DFT-r2SCAN run on Na2CaZrO4 [P1] finished: density = 3.92 g cm⁻³, E_compound − E_competing phases = 61 meV atom⁻¹, E_coh per atom = 5.51 eV/atom
DFT-r2SCAN run on Be2TaN2 [P-3m1] finished: heat of formation = -0.90 eV/atom
DFT-r2SCAN run on NaSeO2F [Cc] (remark: without LO-TO splitting) finished: ω_max(Γ) = 895 cm-1
r2SCAN+rVV10 run on LaTh [Fd-3m] finished: density = 9.36 g cm⁻³, E_compound − E_competing phases = 44 meV atom⁻¹, E_coh per atom = 5.25 eV/atom, DOS at the Fermi level = 1.32 per eV per atom
DFT-r2SCAN run on calcium azide [C2/m] finished: theoretical electronic band gap = 4.24 eV
DFT-r2SCAN run on Li2SrHfF8 [I-4] finished: electronic dielectric constant = 2.22, lowest optical phonon frequency = 83 cm-1, highest zone-centre vibrational frequency including the LO shift = 577 cm-1, maximum refractive index n over all polarization directions = 1.51, maximum principal value of the hafnium Born effective charge tensor = 4.58 e
DFT-r2SCAN run on BaBiS2I [P212121] finished: heat of formation = -1.31 eV/atom
r2SCAN+rVV10 run on Ca2H2Te3 [R-3m] finished: theoretical min. direct gap = 2.52 eV
r2SCAN+rVV10 run on Ge2ICl3 [P21/m] finished: theoretical Kane energy EP of the lowest direct interband transition = 0.00 eV
DFT-r2SCAN run on BaHgO2 [R-3m] finished: maximum eigenvalue of the hole effective-mass tensor = 2.47 m0, hole density-of-states effective mass = 5.07 m0, splitting between the top two valence bands at the VBM = 0.06 eV, minimum VB1–VB2 splitting over states near the VBM = 0.00 eV, average effective mass m* of the heavier charge carrier relative to that of the lighter one = 2.62, mean effective mass m* of the heavier charge carrier = 1.72 m0
DFT-r2SCAN run on NaCl-type indium arsenide finished: intraband plasma energy at the r2SCAN level = 6.79 eV, 300 K resistivity of 8-nm-wide square nanowires calculated with the r²SCAN functional = 43.4 μΩ·cm, phonon contribution to the resistivity at 77 K (Ziman formula, r2SCAN meta-GGA) = 7.27 μΩ·cm, temperature coefficient of resistivity (TCR) due to electron-phonon scattering at 300 K, calculated with r2SCAN = 0.34 % per K, r2SCAN Drude scattering time τ at 300 K = 3.1 fs, resistivity anisotropy ρ_max/ρ_min (r2SCAN) = 1
DFT-HSE06 run on rock salt-derived Mg2NbN3 [C2/m] finished: theoretical min. direct gap = 2.17 eV